Computed values

BST50 [Cm] by DFT (LDA) -> theoretical largest energy gap near the Fermi level 1.863 eV, theoretical HOMO-LUMO gap 1.863 eV; vs experiment: Ba0.5Sr0.5TiO3 (alloy, Pm-3m): optical gap 3.96 eV (film)
MoSSe, P atom occupying a S lattice site (P_S) in a sheet, in-plane biaxial strain ε = +1%, substitution fraction 1/12 by DFT-HSE06 -> theoretical largest energy gap near the Fermi level 1.170 eV, total spin magnetic moment of the cell 1 μB, maximum local spin moment 0.220 μB
Ba3SrMo4O16 [P1], neutral O vacancy (site 7 of 16), 24-atom cell by HSE06@PBE -> theoretical largest energy gap near the Fermi level 3.183 eV, theoretical HOMO-LUMO gap 2.554 eV
Ga8Te4Se3S [P3m1], neutral S-on-Te antisite defect (S_Te) (site 3 of 4), simulation box of 48 atoms by GLLB-SC -> theoretical largest energy gap near the Fermi level 0.791 eV, theoretical HOMO-LUMO gap 0.791 eV
InGaAl2N4 [R3m] by mBJ -> theoretical largest energy gap near the Fermi level 1.855 eV, theoretical HOMO-LUMO gap 1.855 eV
Tl2ZnGeSe4 [I-42m], neutral Zn vacancy (V_Zn), simulation box of 32 atoms by DFT-PBEsol -> theoretical largest energy gap near the Fermi level 0.228 eV, theoretical HOMO-LUMO gap 0.000 eV
SnGeSiN4 [Pm], neutral Ge-on-Si antisite defect (Ge_Si) (site 1 of 2), simulation box of 28 atoms by DFT-PBE -> theoretical largest energy gap near the Fermi level 1.497 eV, theoretical HOMO-LUMO gap 1.497 eV
Pt4SeS7, 2D slab by DFT-PBEsol -> theoretical largest energy gap near the Fermi level 1.609 eV, theoretical HOMO-LUMO gap 1.609 eV
InGa3Se2S2 [P3m1] by HSEsol -> theoretical largest energy gap near the Fermi level 1.651 eV, theoretical HOMO-LUMO gap 1.651 eV
KLaTi2O6 (potassium lanthanum titanium oxide) [P4/mmm], Ca atom occupying a K lattice site (Ca_K), 1 out of 4 by DFT-PBE -> theoretical largest energy gap near the Fermi level 2.002 eV, theoretical HOMO-LUMO gap 0.000 eV
Ca3Ag3AsP2 [P3] by DFT-HSE06 (remark: doubtful: the step to a band edge, which was taken from another method's bands, may not hold here) -> theoretical largest energy gap near the Fermi level 0.341 eV, theoretical HOMO-LUMO gap 0.341 eV
Ge5SiN8 [Pm], neutral N vacancy (V_N) (site 6 of 8), simulation box of 28 atoms by PBEsol+D3 (remark: doubtful) -> theoretical largest energy gap near the Fermi level 0.732 eV